First-principles data

| Compound | Case | Functional | Remark | Binding energy (positive if bound) relative to a free F atom (Fermi level at the VBM of amorphous InGaZnO4) [eV] | Binding energy (positive if bound) relative to a free F atom (Fermi level at mid-gap of amorphous InGaZnO4) [eV] | Binding energy (positive if bound) relative to a free F atom (Fermi level at the CBM of amorphous InGaZnO4) [eV] |
|---|---|---|---|---|---|---|
| V_O with added F near the a-SiO2/a-InGaZnO4 interface | z = 1.3 Å into amorphous InGaZnO4, with z = 0 at interface 1 | HSE06 | one site in one model; a lower structure may be missing; not checked against measurements | 2.46 | 3.77 | 5.08 |